Calculations on C10H10Br4N2Pt [C2/m] with rVV10 (remark: doubtful) yield a hole mass (harmonic mean over directions) of 2.684 m_e.
Calculations on SiCl4 [I-43m] (2 GPa) with r2SCAN+D4 yield a hole mass (harmonic mean over directions) of 1.506 m_e.
Calculations on TaCa2ScO6 [P4/mmm] with r2SCAN (remark: doubtful) yield a hole mass (harmonic mean over directions) of 1.385 m_e.
With LDA, we obtain for Ag3CoC6N6 [P-31m] a hole mass (harmonic mean over directions) of 1.132 m_e.
Calculations on C5Br8F4N2O [C2/c] with r2SCAN+rVV10 yield a hole mass (harmonic mean over directions) of 2.738 m_e.
Calculations on monoclinic benzene (C6H6) (1 GPa) with r2SCAN+D3(BJ) (remark: doubtful) yield a hole mass (harmonic mean over directions) of 2.161 m_e.
With HSE06, we obtain for MgCaRb2As2 [P-4m2] (remark: doubtful) a hole mass (harmonic mean over directions) of 1.567 m_e.
With r2SCAN, we obtain for NaC9H7O7 [P-1] (remark: doubtful) a hole mass (harmonic mean over directions) of 2.574 m_e.